Formula, Space group, System, Functional, Remark, Net spin on the atom (in its Voronoi cell) [electrons]
monoclinic HfO2, -, "S–vacancy complex (S_O–V_O), charge +1, spin 1/2, on the O site with 3 Hf at a mean 2.08 Å and the O site with 3 Hf at a mean 2.08 Å, about C1 symmetry, nucleus: Hf with 6 O at 2.03 to 2.24 Å and 1 S at 3.24 Å, 3.43 Å from the atom with the most spin", r²SCAN on HSE06 geometries, -, 0.215
4H-SiC, No. 186, "As–B complex (As_Si–B_C), 4H polytype, charge +1, spin 1/2, on the quasi-cubic site of C and the quasi-cubic site of Si, about C1 symmetry, nucleus: Si with 4 C at 1.88 to 1.91 Å, 4.77 Å from the atom with the most spin", DD-PBE0 on HSE06 geometries, probably depends on the cell's size, 0.012
diamond cubic Si, No. 227, "Ga–Mn complex (Ga_Si–Mn_i), charge +1, spin 5/2, about C3v symmetry, nucleus: Si with 4 Si at 2.34 to 2.42 Å and 1 Mn at 2.52 Å, 2.52 Å from the atom with the most spin, mean of 3 alike", PBEsol on HSE06 geometries, -, 0.087